First-principles data

NbSi$_2$ (Cmcm, #63), (001) in-plane biaxial strain of +2.4%, no out-of-plane cell relaxation by PBEsol → average DOS within approximately ±0.2 eV of the Fermi level 0.440 states/eV per atom, energy relative to the unstrained structure 17.97 meV per atom, average of the two in-plane principal stresses (tension taken as positive) 7.737 GPa
Ta4NbW (C2/m) by r²SCAN → average DOS within approximately ±0.2 eV of the Fermi level 1.100 states/eV per atom
Ti$_2$Ru$_3$PtAl$_2$ (I-4m2, #119) by AM05 → average DOS within approximately ±0.2 eV of the Fermi level 0.080 states/eV per atom
Ti$_6$GaN (R-3, #148) by WC → average DOS within approximately ±0.2 eV of the Fermi level 0.994 states/eV per atom
Sc6O (P-31m), -3% uniaxial strain along [0001] by r²SCAN → average DOS within approximately ±0.2 eV of the Fermi level 1.367 states/eV per atom, energy relative to the unstrained structure 6.966 meV per atom, σ$_{uniaxial}$ (tensile > 0) -3.652 GPa
CaY2SnC (P4/mmm) by r²SCAN → average DOS within approximately ±0.2 eV of the Fermi level 0.100 states/eV per atom, ħω_p (directional average) 1.593 eV, basal-plane Drude plasma energy ħω_p 1.529 eV, c-axis Drude plasma frequency 1.714 eV, orientationally averaged ρλ figure of merit 101.5 10⁻¹⁶ Ω m², basal-plane resistivity scaling figure of merit (ρ$_{0λ}$) 107.3 10⁻¹⁶ Ω m²
VPtAl$_2$ (P4/mmm, #123) by SCAN → average DOS within approximately ±0.2 eV of the Fermi level 0.577 states/eV per atom, average band velocity magnitude at E$_F$ 3.880 10⁵ m/s
TiAl$_2$ (P6/mmm, #191) by PBEsol → average DOS within approximately ±0.2 eV of the Fermi level 1.029 states/eV per atom, average band velocity magnitude at E$_F$ 2.487 10⁵ m/s
Ba2N2F (C2/c), +1% biaxial strain in the (001) plane by PBEsol → average DOS within approximately ±0.2 eV of the Fermi level 0.396 states/eV per atom, energy relative to the unstrained structure 0.871 meV per atom, average of the two in-plane principal stresses (tension taken as positive) 0.587 GPa
LuNi2Si2 (I4/mmm) by HSE06 → average DOS within approximately ±0.2 eV of the Fermi level 0.403 states/eV per atom
Hf2NbTe2 (I4/mmm) by vdW-DF2 → average DOS within approximately ±0.2 eV of the Fermi level 0.577 states/eV per atom
YPt6B2 (P6/mmm) by LDA → average DOS within approximately ±0.2 eV of the Fermi level 0.292 states/eV per atom